First-principles data

With rev-vdW-DF2, we obtain for AlH3(N(CH3)3) adsorbed on Al/Ni-terminated NiAl(110) precovered with 1.8 (Cp) per nm² (1.64 nm² cell) a smallest bond length between Al of the adsorbate and Ni of the surface of 2.39 Å, a minimum Al-Al bond length between adsorbate and surface of 2.91 Å, a smallest bond length between H of the adsorbate and Ni of the surface of 1.56 Å, an adsorbate Al–N bond length of 2.11 Å, a longest carbon-nitrogen bond length in the adsorbate of 1.49 Å and a longest aluminum-hydrogen bond length in the adsorbate of 1.84 Å.